Compound  Space group  Method  Result
SnO  I4/m  r2SCAN+rVV10  mean Bader charge (Sn) 1.33 e; mean Bader charge (O) -1.33 e
La₂Ni₃Zn₅  P-4m2  r2SCAN  electrons per atom (filled shells, La 5d) 2.7; band centre from the Fermi level (filled shells, La 5d) -2.34 eV; electrons per atom (filled shells, La 4f) 0.2; band centre from the Fermi level (filled shells, La 4f) -1.54 eV; electrons per atom (filled shells, Ni 3d) 8.9; band centre from the Fermi level (filled shells, Ni 3d) -1.73 eV
K6FeS4  P63mc  r2SCAN+rVV10  field gradient Vzz (Fe) 16.8 ×10²¹ V/m²; field gradient's asymmetry (Fe) 0.03
Hf3V8Mo  P3m1  r2SCAN  states at Fermi level with spin-orbit coupling 1.41 per eV per atom
CuIn₃Sn  C2/m  r2SCAN  nearest neighbours (Cu–Cu) 2.52 Å; nearest neighbours (Cu–In) 2.71 Å; nearest neighbours (Cu–Sn) 2.72 Å; nearest neighbours (In–In) 3.00 Å
1T-Ta₂CS₂  -  r2SCAN+rVV10  mean Bader charge (Ta) 1.94 e; mean Bader charge (C) -2.05 e; mean Bader charge (S) -0.92 e
Ba2Mn2TiSi2O9(PO4)  P-1  r2SCAN+U shifted to the HSE06 gap  theoretical onset above band gap 0.05 eV; onset of direct absorption at 10 per μm 1.97 eV; efficiency of an ideal solar cell 0.5 μm thick by direct absorption 27.3 %
PbSeCl  C2/m  r2SCAN+rVV10  mean Bader charge (Pb) 1.15 e; mean Bader charge (Se) -0.44 e; mean Bader charge (Cl) -0.71 e
Zr2TiSe4  C2/m  r2SCAN  resistivity times mean free path along worst axis 57.0 ×10⁻¹⁶ Ω m²
La₃Sc₂Zn₃  Immm  r2SCAN  nearest neighbours (Sc–Zn) 2.81 Å; nearest neighbours (La–Zn) 3.19 Å
SrSc₄S₆  Cmcm  r2SCAN  colour CIELAB (L*) 44; colour CIELAB (a*) 1; colour CIELAB (b*) -18; colour CIELAB (C*) 18
TiCr₆P₄  P-6m2  r2SCAN  bulk modulus 144 GPa